Q: What does r2SCAN give for the α-ThSi2-type LaSi$_2$(101) surface (outermost layer La, subsurface Si)?
A: The work function φ is 2.30 eV.

Q: What does r2SCAN+rVV10 give for the B1 TbSb(110) surface (outermost layer TbSb, subsurface TbSb)?
A: The work function φ is 4.08 eV.

Q: What does r2SCAN give for the monoclinic Ni$_3$PdSi$_4$(100) surface (P2$_1$/m) (outermost layer half a layer of Si, subsurface Si, Ni$_2$Pd$_2$, Si, Si and 2 Si)?
A: The work function φ is 4.80 eV.

Q: What does r2SCAN give for the (001) surface of LaMnIrGe2 (I-4m2) (ending in Ge over MnIr)?
A: The work function φ is 4.62 eV.

Task: estimate the r2SCAN+rVV10 result for the (10$\bar{1}$4) surface of pilsenite (Bi$_4$Te$_3$) (outermost layer Bi, subsurface Bi).
Answer: work function φ 4.20 eV

Task: estimate the r2SCAN result for the tetragonal YNi$_4$Al$_8$(110) surface (I4/mmm) (outermost layer half a layer of Al, subsurface 2 Al and 2 Ni).
Answer: work function φ 4.33 eV

Q: What does r2SCAN give for the (111) surface of parkerite (Ni$_3$Bi$_2$S$_2$) (outermost layer Ni, subsurface S)?
A: The work function φ is 4.42 eV.

Task: estimate the r2SCAN result for the (20-1) surface of La3NiPd (C2/m) (ending in La over La, La and Ni).
Answer: work function φ 2.73 eV

Task: estimate the r2SCAN result for the orthorhombic V$_{12}$CrSi$_3$(100) surface (Pmmm) (outermost layer V$_4$Si$_2$, subsurface 2 V).
Answer: work function φ 4.25 eV

Q: What does r2SCAN give for the (211) surface of Ca3Ni4Si4 (I-43m) (ending in Ca (out of CaNiSi) over Si)?
A: The work function φ is 2.87 eV.

Q: What does r2SCAN give for the orthorhombic ordered Hf$_{1.5}$Zr$_{1.5}$In(001) surface (Pmmm) (outermost layer HfZr, subsurface ZrIn)?
A: The work function φ is 3.97 eV.

Q: What does r2SCAN+rVV10 give for the rhombohedral Ba$_2$Ni$_2$Cu(0001) surface (R$\bar{3}$m) (outermost layer Ba, subsurface Ni)?
A: The work function φ is 2.81 eV.

Q: What does r2SCAN give for the (0001) surface of Ti5Ga3 (P63/mcm) (ending in 2 Ti over Ti3Ga3)?
A: The work function φ is 3.04 eV.

Q: What does r2SCAN give for the hexagonal NiNb$_3$Se$_6$(0001) surface (P6$_3$22) (outermost layer half a layer of Ni, subsurface 3 Se)?
A: The work function φ is 4.80 eV.

Q: What does r2SCAN give for the (20-1) surface of Ni2FeSe4 (C2/m) (ending in Se over Ni)?
A: The work function φ is 5.29 eV.

Task: estimate the r2SCAN result for the (101) surface of ZrVSi (P4/nmm) (ending in half a plane of Zr over Zr).
Answer: work function φ 3.18 eV